Simulation summary

formula	case	functional	remark	r(N-C) [Å]	r(N-Sn) [Å]	height above the topmost non-hydrogen atom of the adsorbate-free surface [Å]
amorphous SiO2 bearing 4.1 silicon-bound CH3 groups per square nanometer	N atom (in a molecule with no bond to the surface; bonded to 2 C and Sn; one of 4 alike) of intact adsorbed Sn(NMe2)4, coverage = 0.69/nm2	r2SCAN+rVV10	one small patch, and a learned potential made the glass	1.45	2.03	3.2